Crystal, System, Theory, Result
the fourth transition state in the aqueous cleavage of the Ge-O bond of Ge(OH)3-OH by water, "3 further explicit waters, in pure water, associative path; at this point: Ge-O breaks", B3LYP-D4/C-PCM, Ge(central)–O(leaving) bond length 2.480 Å; magnitude of the unstable-mode frequency 30 cm⁻¹
first TS in the Ge-O bond-breaking reaction of HF2⁻(aq) with the GeO2 model cluster Ge(OH)3-OGe(OH)3, "4 further explicit waters, etchant at 1 mol/L, associative path; at this point: Ge-F forms", B3LYP-D4/C-PCM, Ge(central)–O(leaving) bond length 1.784 Å; magnitude of the unstable-mode frequency 101 cm⁻¹; length of the forming Ge–F bond 2.503 Å; attack angle relative to the bond to the leaving group 85 °
second transition state in the aqueous cleavage of the Ge-O bond of Ge(GeH3)(OH)2-OGeH3 (a cluster model of germanium's native oxide) by OH⁻, "3 further explicit waters, etchant at 1 mol/L, associative path; at this point: Ge-O breaks", B3LYP-D4/C-PCM, Ge(central)–O(leaving) bond length 2.453 Å; magnitude of the unstable-mode frequency 85 cm⁻¹
the first intermediate in the aqueous cleavage of the Ge-O bond of GeF3-OSiH3 (a cluster model of SiGe's oxide) by acid hydrolysis with H3O⁺, "3 further explicit waters, etchant at 1 mol/L, associative path; at this point: adduct", B3LYP-D4/C-PCM, Ge(central)–O(leaving) bond length 1.787 Å
third transition state in the aqueous cleavage of the Ge-O bond of Ge(OH)3-OGe(OH)3 (a cluster model of GeO2) by acid hydrolysis with H3O⁺, "4 further explicit waters, etchant at 1 mol/L, associative path; at this point: H transfer", B3LYP-D4/C-PCM, Ge(central)–O(leaving) bond length 2.025 Å; magnitude of the unstable-mode frequency 456 cm⁻¹
third intermediate in the aqueous cleavage of the Ge-O bond of Ge(OH)F2-OSiH3 (a cluster model of SiGe's oxide) by H2O2 (keeping its O-O bond), "3 further explicit waters, etchant at 1 mol/L, associative path; at this point: adduct", B3LYP-D4/C-PCM, Ge(central)–O(leaving) bond length 1.840 Å